Computed values

reaction Ir(hfac)(CO)2* → Ir(CF3C(O)CC(CF3)O)(CO)2* + H* on Ir(211) precovered with 5.5 H per nm², 1.82 nm² cell, hfac: hexafluoroacetylacetonate
functional: rev-vdW-DF2
C-H distance in the transition state (breaking bond): 1.51 Å
magnitude of the transition state's imaginary frequency (rigid slab): 905 cm-1
net Bader charge on the adsorbate in the transition state: -0.55 e
zero-point correction to the forward barrier: -0.16 eV

reaction Ru(MeCp)2* + O* → Ru(cyclo[C(CH2)CHCHCHCH])(MeCp)* + OH* on Ru(0001) precovered with 7.5 O per nm², 1.59 nm² cell
functional: rev-vdW-DF2
C-H distance in the transition state (breaking bond): 1.63 Å
H-O distance in the transition state (forming bond): 1.06 Å
magnitude of the transition state's imaginary frequency (rigid slab): 229 cm-1
net Bader charge on the adsorbate in the transition state: -0.09 e
zero-point correction to the forward barrier: -0.06 eV